Computed values

Within transition-state theory on r2SCAN+rVV10, the reaction HfCl4 → HfCl3* + Cl* at a full inhibitor layer of methanesulfonic acid (bound by MeSO3H → CH3SO3* + ½ H2; 6.1 per nm²), less one molecule per cell, on bare W(110) slab (1.48 nm² cell, gas at 10 Pa) (remark: not checked against measurements; from a constrained structure, not a true saddle; the inhibitors move aside, over an unknown barrier; the top may be a constrained point on the way into the layer; with estimated vibrations) is found to have an Arrhenius activation energy Ea with the adsorbed state as initial state, T = 250 °C of 0.62 eV, a log₁₀ of the Arrhenius prefactor for the surface reaction starting from the adsorbed state, in s⁻¹, at 250 °C of 13.5, a common logarithm of the forward reaction rate coefficient (per second, from the adsorbed state) at 250 °C of 7.5, a base-10 logarithm of the reverse rate coefficient in s⁻¹ at 250 °C of 6.2 and a log10(r_fwd / s⁻¹) per site at 250 °C, reverse reaction neglected of 4.1. Within r2SCAN meta-GGA, W on Zr's site in ZrO2 (Pca21) is found to have a r_min(W–O), charge state q = 0 of 2.04 angstrom, a Δr(W) from the lattice site, q = 0 of 0.06 angstrom, a r_min(W–O), charge state q = -1 of 2.07 angstrom, a Δr(W) from the lattice site, q = -1 of 0.32 angstrom, a r_min(W–O), charge state q = -3 of 2.03 angstrom and a Δr(W) from the lattice site, q = -3 of 0.74 angstrom. A recoiling Mg atom in MgO (Fm-3m) (bonded to 6 O, 184-atom cell at 0 K, kicked along [-0.1 0.11 -1], 8° from pointing at a bonded neighbour, on a line that passes 0.3 Å from the O atom 2.1 Å ahead) was studied in r2SCAN molecular dynamics, where its maximum PKA displacement at a recoil energy of 61.6 eV equals 2.01 angstrom, its maximum PKA displacement at a recoil energy of 74 eV equals 2.30 angstrom, its maximum PKA displacement at a recoil energy of 88.7 eV equals 4.78 angstrom, its maximum PKA displacement at a recoil energy of 97.2 eV equals 4.71 angstrom and its maximum PKA displacement at a recoil energy of 106 eV equals 4.33 angstrom. Within HSE06 on r2SCAN geometries, an O atom (bonded to 1 In and 2 Ga; 3.25 Å from the defect) at an O vacancy (charge +2; the missing O was bonded to 2 In and 1 Ga; nearest metals Ga at 2.0 Å, Ga at 2.4 Å, In at 2.4 Å, In at 3.0 Å and Ga at 3.0 Å) in amorphous In-Ga-Zn-O (In:Ga:Zn = 1:3:2) (remark: such values missed their lab check; a learned potential made the glass; includes a lasting rearrangement of the glass) is found to have a C_Q (e²qQ/h) of ¹⁷O of 6.03 MHz. layered hexagonal (held flat) AlN with In on 16.7% of the cation sites (clamped to the wurtzite phase's (0001) plane at -2% biaxial strain, one quasi-random Al40In8N48 cell) was studied in r2SCAN+rVV10 (remark: not checked against measurements), where its energy relative to the wz film equals 663.7 meV per formula unit. The reaction O-[C6H11]* + HfCl4 → O-HfCl3* + [C6H11]Cl at a full inhibitor layer of 3-hexyne (bound by hexyne + H* → C6H11*; 2.5 per nm²) on amorphous HfO2 film surface with an areal OH density of 6.7/nm² (1.19 nm² cell) was studied in HSE06-D3(BJ)//r2SCAN+rVV10 (remark: not checked against measurements; one patch of a glass that a learned potential made; the separated products may be too high), where its reaction energy from the separated reactants to the separated products equals -0.57 eV. Within r2SCAN-D4/SMD//B3LYP-D4, the aqueous wet-etch step in which two HF together break the Si-O bond of the SiO2 model SiF3-OSiH3 (3 further explicit waters, etchant at 1 mol/L, its parts already together, associative path) (remark: this method missed its lab check) is found to have a G_rel of the reactant complex (RC) at 25 °C, with the infinitely separated reactants set to zero of 18.5 kJ/mol, a Gibbs energy of activation for TS1 measured from the separated reactants (Si-F formation and H transfer, 25 °C) of 22.1 kJ/mol, a ΔG(INT1, adduct) at 25 °C relative to separated reactants of 4.1 kJ/mol, a ΔG(TS2) vs. separated reactants (Si–F formation, 2 H transfers, 25 °C) of 21.1 kJ/mol, a Gibbs free energy change from the separated reactants to the second intermediate, an adduct, at 25 °C of -11.5 kJ/mol and a Gibbs energy of the third activated complex (breaking of the Si-O bond and transfer of H) minus that of the separated reactants at 25 °C of 5.4 kJ/mol. Within r2SCAN ΔSCF on r2SCAN+rVV10 geometries, a C atom (bonded to H and 2 O, and to N of the surface) of intact adsorbed HCOOH on distorted, bare (100) slab of cubic TaN (coverage 0.65 per nm²) (remark: its lab check passed, but had no case like this; the thin slab distorts; the surface is metastable, as it has a lower form; the slab is probably too thin, so it may be 0.4 eV off; at best metastable, as a reacted form is lower) is found to have an EB(C 1s) (EF = 0, calibrated to one experimental line) of 288.78 eV.